Simulation summary

With r2SCAN, we obtain for a (001) slab of Ruddlesden-Popper barium orthoplumbate a surface energy γ of 0.63 J/m².
With r2SCAN+rVV10, we obtain for Cd4Te2SeS (Pm) a mean atomic volume of 30.5 Å3/atom.
Calculations on Sc2GeSe4 (Fd-3m) with r2SCAN+rVV10 yield a modulus of rigidity (G) of 8 GPa and an elastic modulus of 24 GPa.
Calculations on Pt8PTe7 (Cm) with r2SCAN yield a bulk elastic modulus of 48 GPa.
Calculations on Cs2Pb2O3 (P-1) with HSE06 yield a mean atomic volume of 34.8 Å3/atom.
Calculations on Cu11Au7Si2 (C2) with r2SCAN yield a mean atomic volume of 13.9 Å3/atom.
With HSE06, we obtain for Ca2LaGa3HfSi2O14 (C2) an enthalpy of formation of -2.88 eV atom⁻¹.
With PBEsol, we obtain for Ti6IrSnO (Pmn21) an enthalpy of formation of -0.95 eV atom⁻¹.
Calculations on a (110) slab of Rb2HfO3 (Cmcm) with r2SCAN yield an ionization potential of 3.27 eV.
Calculations on bismuth scandate (C2/c) with r2SCAN yield a crystal density of 7.28 g cm⁻³, an energy above the lowest-energy combination of other phases of 25 meV per atom and an atomization energy per atom of 5.51 eV atom⁻¹.
Calculations on LiCuCdGeS4 (I-4) with r2SCAN yield a crystal density of 3.85 g cm⁻³, an energy above the lowest-energy combination of other phases of 5 meV per atom and an atomization energy per atom of 3.54 eV atom⁻¹.
With r2SCAN+rVV10, we obtain for Ta3W2Sb (P4/nmm) a mean atomic volume of 18.6 Å3/atom.
Calculations on a (001) slab of Zr2Zn3 (I4/mmm) with r2SCAN yield a surface energy γ of 1.30 J/m².
With r2SCAN+rVV10, we obtain for Na2ZrGe2O7 (P-1) a mean atomic volume of 13.3 Å3/atom.
Calculations on a (1-10) slab of MgZnBeTe3 (P1) with r2SCAN yield a surface energy γ of 0.41 J/m².
Calculations on CsInSe2 (C2/c) with r2SCAN+rVV10 yield a bulk elastic modulus of 15 GPa.
Calculations on IrTa7Nb7ReO40 (P1) with r2SCANh yield a mean atomic volume of 17.7 Å3/atom.
Calculations on CaCu5-type LaNi5 (P6/mmm) with r2SCAN, from the Fermi surface yield a mean plasma frequency of 3.95 eV.
With r2SCAN, we obtain for CuAu3Be4 (R3) a net magnetization of 0.00 μB per atom.
Calculations on Cd2TeS (Pna21) with r2SCAN yield a crystal density of 5.33 g cm⁻³, an energy above the lowest-energy combination of other phases of 18 meV per atom and an atomization energy per atom of 2.51 eV atom⁻¹.
With r2SCAN, we obtain for scandium(III) telluride (R-3m) a net magnetization of 0.00 μB per atom.
Calculations on the (100) surface of InTiMo2O6 (Amm2) with r2SCAN yield an E_vac − E_F of 5.22 eV.
Calculations on Zn7Ge(SH)12Cl4 (C2) with derived from HSE06, and from the study of self-trapping (r2SCAN, with the carrier's self-interaction removed), with any spin-orbit correction yield a calculated band gap (including any spin-orbit correction) minus the self-trapped hole level depth of 2.19 eV.
With HSE06, we obtain for AcIrSe3 (Pnma) a calculated band gap of 1.19 eV.